First-principles data

| Formula | Space group | Functional | Transverse speed of sound in a polycrystal [km/s] | Elastic Debye temperature [K] |
|---|---|---|---|---|
| YSc3Hf4Ag4 | Cm | PET-MAD-S 1.6 (machine-learned potential) | 1.827 | 220.0 |
| Fr2Li2ZnCuPo4 | C222 | PET-MAD-S 1.6 (machine-learned potential) | 1.499 | 152.8 |
| ZnCd3SSe2Te | Amm2 | Stillinger-Weber (force field) | 2.299 | 254.4 |
| In3P2As | Pmm2 | PBEsol | 2.445 | 273.3 |
| ZrHfTiO | Immm | MACE-MPA-0 (machine-learned potential) | 2.329 | 307.6 |
| Hf3Nb3Au2 | R32 | PET-OMAD-S (machine-learned potential) | 2.246 | 282.6 |
| Hf<sub>3</sub>Mo | Immm | PBEsol | 2.112 | 259.9 |
| Pt<sub>10</sub>CuNi | Imm2 | EAM (force field) | 1.770 | 244.5 |
| In<sub>6</sub>AlP<sub>7</sub> | I-4m2 | PBEsol | 2.741 | 313.0 |
| LaLuIr<sub>4</sub>B<sub>4</sub>N<sub>2</sub> | Cmmm | PBEsol | 2.740 | 396.6 |
| Rb2Cu2TeSe | Amm2 | PBEsol | 1.275 | 130.5 |
| Ag3In2GaTe6 | C2 | PBEsol | 1.545 | 163.2 |
| Cs2Li4BrCl5 | I-42m | HISS+SOC | 1.931 | 216.6 |
| Zn<sub>3</sub>PI<sub>3</sub> | Pm | PBEsol | 1.770 | 191.0 |
| Sr<sub>2</sub>Zn<sub>3</sub>HgAl<sub>4</sub> | Amm2 | PET-OMAD-S (machine-learned potential) | 2.461 | 296.9 |
| Ge<sub>7</sub>C | Pm | PBEsol | 3.072 | 375.3 |
| Cs<sub>2</sub>RbTlPd<sub>2</sub>S<sub>4</sub> | Cm | MACE-MPA-0 (machine-learned potential) | 1.413 | 152.2 |
| CsKAuBi | Ama2 | PET-OMAD-S (machine-learned potential) | 0.938 | 92.80 |
| SrScInO<sub>4</sub> | Cmc2<sub>1</sub> | PBEsol | 3.510 | 497.8 |
| MoWPt<sub>10</sub> | C2/m | PET-OMAD-S (machine-learned potential) | 2.138 | 289.8 |
| CuAgAl<sub>2</sub>Se<sub>2</sub>Te<sub>2</sub> | P1 | PET-OMAD-S (machine-learned potential) | 1.986 | 225.8 |
| Ga<sub>2</sub>AlPAs<sub>2</sub> | P3m1 | PBEsol | 3.185 | 376.3 |
| Rb<sub>2</sub>BaThTe<sub>4</sub> | P2/m | PBEsol | 1.580 | 151.4 |
| MgCdO2 | Pmmn | PBEsol | 3.369 | 499.2 |
| Lu<sub>3</sub>Pd<sub>6</sub>Ag<sub>2</sub>Au | C2/m | PET-OMat-S (machine-learned potential) | 2.020 | 259.2 |
| Zr<sub>6</sub>Cr<sub>3</sub>Ir<sub>2</sub>Pt | Cmmm | PET-OMat-S (machine-learned potential) | 2.261 | 290.4 |
| BaPbHfZrO<sub>6</sub> | Cm | MACE-MPA-0+D3(BJ) (machine-learned potential) | 2.149 | 295.7 |
| Ta3Nb3Mo2WMn3 | Imm2 | MACE-MPA-0 (machine-learned potential) | 2.768 | 368.9 |
| SnSi<sub>6</sub>C<sub>7</sub> | R3m | PBEsol | 6.342 | 933.9 |
| Y<sub>7</sub>ScO<sub>4</sub> | C2 | MACE-MPA-0 (machine-learned potential) | 2.889 | 355.8 |
| MgTiAu<sub>2</sub>Si<sub>2</sub> | P-6m2 | PBEsol | 2.675 | 349.1 |
| LuTaN<sub>2</sub>O | Ima2 | PBEsol | 3.141 | 455.7 |